DFT results

Zr2InC MAX phase, +1% biaxial strain in the (0001) plane; DFT-PBEsol; V/N: 18.2 Å^3/atom
YVGe3 (Cmmm); DFT-PBE; maximum local spin moment: 1.050 μB
Sn2Pb3Si3 (#6); DFT (LDA); formation energy from the elements: 0.27 eV per atom
Sr2HfZrO6 (#83); B3LYP; calculated lowest direct band-gap energy E_dir: 5.586 eV
MnZnO2 (#156), +0.8% uniaxial strain along [1-100]; rigid-ion Morse (force field) (remark: not the ground state); V/N: 12.7 Å^3/atom
Fe2Pt3Pd3 (#99), -0.75% biaxial strain in the (001) plane; PET-OMat-S (machine-learned potential); strain energy Es: 1.131 meV atom⁻¹; half-trace of the in-plane stress tensor (compression negative): -1.660 GPa
B1 VC, +2% biaxial strain in the (001) plane; LDA (VWN); N(E) within ~0.2 eV of EF: 0.594 states/eV per atom; Fermi velocity averaged over the Fermi surface: 4.492 10⁵ m/s
cubic perovskite AgMgF3 (Pm-3m), on the lattice of NaMgF3; DFT-PBEsol; bulk modulus B0: 91 GPa
In2WO6 (#136), +1% biaxial strain in the (001) plane; DFT-PBE; strain along the (001) plane normal: -0.650 %
ZrCu (Pm-3m), -0.75% biaxial strain in the (001) plane; CHGNet 0.3.0 (machine-learned potential); strain energy Es: 0.369 meV atom⁻¹; half-trace of the in-plane stress tensor (compression negative): -0.419 GPa
Ta3Nb2VN6 (P3); DFT (r2SCAN); N(E) within ~0.4 eV of EF: 0.137 states/eV per atom
PtIrNiAl (#160); DFT (LDA) (remark: doubtful: it includes the strain energy of another functional's geometry); formation energy from the elements: -0.22 eV per atom